DFT results

Crystal & System & Functional & Remark & Result \\
\hline
OH-terminated α-cristobalite SiO2(101) bearing 4.9 single Si–OH groups per square nanometer & C atom (in a molecule with no bond to the surface; bonded to H, O and C) of intact adsorbed butanal, coverage 0.61 × 10¹⁴ cm⁻² & PBEsol ΔSCF on r²SCAN+rVV10 geometries & not checked against measurements; at best metastable, as a reacted form is lower; less sure, as electrons probably drifted into a level that the hole pulls down & core-level C 1s binding-energy shift (relative to C bonded to H, O and C in gaseous butanal) 0.25 eV \\
Ir(111), with a quarter layer of O in fcc hollows (2×2) & C atom (bonded to 2 H, and to 3 Ir of the surface) of intact adsorbed CH2, coverage 0.98 per nm² & r²SCAN ΔSCF on r²SCAN+rVV10 geometries & not checked against measurements; partly dissociated, with a bond stretched by over 18%; at best metastable, as a reacted form is lower & C 1s BE shift from C with 4 bonded H neighbors in CH4 vapor (WF of the adsorbate-free surface added) -0.91 eV; carbon 1s chemical shift (initial-state part, relative to carbon bonded to 4 H in CH4 vapour, after adding the work function of the surface without adsorbates) 3.94 eV; final-state (FS) term of the C 1s CLS (ref. C bound to 4 H in CH4 gas, adsorbate-free surface WF added) -4.85 eV \\
hydroxyl-covered monoclinic HfO2(001) with a bridging OH density of 7.6 × 10¹⁴ cm⁻² & C atom (in C6H17HfN2O; bonded to 3 H and C; one of 2 alike) of the adsorbed product of the step O-Hf(NEtMe)3* + H2O → O-Hf(NEtMe)2(OH)* + HNEtMe (earlier: Hf(NEtMe)4 binds at O-H and loses NEtMe as HNEtMe), coverage 0.95 × 10¹⁴ cm⁻² & r²SCAN ΔSCF on r²SCAN+rVV10 geometries & not checked against measurements; the product may have lower forms & carbon 1s core-electron binding energy shift (ΔCEBE) from the C site with 3 H and one C as bonded neighbours in an isolated TEMAH molecule -0.56 eV; initial-state part of the C 1s shift (relative to C bonded to 3 H and C in gaseous Hf(NEtMe)4) 0.39 eV; final-state (screening) part of the C 1s shift (relative to C bonded to 3 H and C in gaseous Hf(NEtMe)4) -0.95 eV \\
Mo(110) slab with a p(2×1) array of O adatoms in threefold-coordinated hollows (½ monolayer) & C atom (in C2H5; bonded to 3 H and C) of reacted GaEt3 (split into C4H10Ga (on O) and C2H5 (on Mo)), coverage 0.89 × 10¹⁴ cm⁻² & r²SCAN ΔSCF on r²SCAN+rVV10 geometries & not checked against measurements; other products may be lower & C 1s XPS chemical shift from C bound to 3 H and one C in gas-phase Ga(C2H5)3, with the work function of the surface before adsorption added -0.98 eV; initial-state part of the C 1s shift (relative to C bonded to 3 H and C in gaseous GaEt3, after adding the adsorbate-free surface's work function) 1.31 eV; final-state (screening) part of the C 1s shift (relative to C bonded to 3 H and C in gaseous GaEt3, after adding the adsorbate-free surface's work function) -2.29 eV \\
adsorbate-free Ru (0001) facet & C atom (bonded to 3 H and Al, and to Ru of the surface; C-Al 2.11 Å, C-surface Ru 2.34 Å) of intact adsorbed AlMe3, coverage 0.99 × 10¹⁴ cm⁻² & r²SCAN ΔSCF on r²SCAN+rVV10 geometries & not checked against measurements; at best metastable, as a reacted form is lower & shift in C 1s binding energy from that of C bonded to 3 H and Al in gaseous trimethylaluminum (TMA), after adding the surface's pre-adsorption work function -0.42 eV; initial-state part of the C 1s shift (relative to C bonded to 3 H and Al in gaseous AlMe3, after adding the adsorbate-free surface's work function) 2.50 eV; final-state (screening) part of the C 1s shift (relative to C bonded to 3 H and Al in gaseous AlMe3, after adding the adsorbate-free surface's work function) -2.92 eV \\
Si(100)-(2×1), with one OH and one H on each dimer, and every OH on the same side of the row & C atom (in C2HF3O2; bonded to 2 O and C, and to Si of the surface) of reacted CF3COOH (inserted into a surface Si-Si bond), coverage 0.85 per nm² & HSE06 ΔSCF on r²SCAN+rVV10 geometries & not checked against measurements; other products may be lower & C 1s XPS chemical shift referenced to the C atom bonded to C and 2 O in the free CF3COOH molecule -4.21 eV \\
amorphous Al2O3 bearing 7.2 OH groups per square nanometer & C atom (bonded to 3 H and N; C-N 1.46 Å) of intact adsorbed Mo(NMe2)4, coverage 0.90 × 10¹⁴ cm⁻² & PBEsol ΔSCF on r²SCAN+rVV10 geometries & not checked against measurements; one small patch, and a learned potential made the glass; the surface is metastable, as it has a lower form; at best metastable, as a reacted form is lower & core-level C 1s binding-energy shift (relative to C bonded to 3 H and N in gaseous Mo(NMe2)4) -0.53 eV \\
bare RuAl(110) & C atom (bonded to 3 H and O) of intact adsorbed MeOH, coverage 1.00 per nm² & RPBE ΔSCF on r²SCAN+rVV10 geometries & not checked against measurements & core-level C 1s binding-energy shift (relative to C bonded to 3 H and O in gaseous MeOH, after adding the adsorbate-free surface's work function) -1.34 eV \\